First-principles data

Compound & Case & Method & Remark & Result \\
\hline
parallel bilayer of MgCl2 on H-MoTe2 in AbA AbC stacking & site letters run upward, cations lowercase and anions uppercase, layers constrained to equal in-plane lattice constants & HSE06-D3(BJ) on r²SCAN+rVV10 geometries & not checked against measurements; sensitive to the layer spacing, which this method didn't relax & energy relative to AbA BcA stacking 80.96 meV per unit cell \\
parallel bilayer of ZrS2 on H-MoTe2 with its upper layer shifted 5/6 of the cell's long diagonal from AbA AbC stacking & sites lettered from the bottom, anions in capitals, strained to a common lattice, AbA BcA is at 1/3 & r²SCAN+rVV10 & not checked against measurements; rough, as the gap is nearly or fully closed & energy relative to AbA BcA stacking 57.21 meV per unit cell; interlayer spacing between the facing atomic planes 3.606 Å; electrostatic potential step (vacuum above minus below) -285.4 mV \\
parallel bilayer of PtS2 on H-MoTe2 in AbA AbC stacking & site letters run upward, cations lowercase and anions uppercase, layers constrained to equal in-plane lattice constants & DFT-LDA & not checked against measurements & energy relative to AbA BcA stacking 123.66 meV per unit cell; interlayer spacing between the facing atomic planes 3.881 Å; electrostatic potential step (vacuum above minus below) -145.4 mV \\
bilayer of PtSSe (S-Pt-Se from the bottom) on H-MoTe2 midway between AbA BcA and AbA CaB stacking & site letters run upward, cations lowercase and anions uppercase, layers constrained to equal in-plane lattice constants & optB86b-vdW & not checked against measurements; sensitive to the choice of valence shells & energy relative to AbA BcA stacking 39.55 meV per unit cell; interlayer spacing between the facing atomic planes 3.184 Å \\